Simulation summary

| crystal | space group | system | theory | remark | lowest principal value of the migration dipole tensor, P<sub>saddle</sub> − ⟨P<sub>ground</sub>⟩ with the ground state averaged over its orientations (positive when it dilates the lattice) [eV] | ΔP<sub>2</sub> (ΔP<sub>1</sub> ≤ ΔP<sub>2</sub> ≤ ΔP<sub>3</sub>), principal values of the saddle-point elastic dipole minus the orientation-averaged ground-state dipole, positive = expansive [eV] | highest principal value of the activation elastic dipole tensor (saddle point minus orientation-averaged ground state, positive for expansion) [eV] |
|---|---|---|---|---|---|---|---|
| HfO<sub>2</sub> | Pca2<sub>1</sub>, no. 29 | interstitial Mo diffusion, path: the lowest for long-range travel along one line, charge +2 | HSE06 | a change of spin could lower the barrier; a rival form or path lies close; not checked against measurements | -16.6 | 6.4 | 11.6 |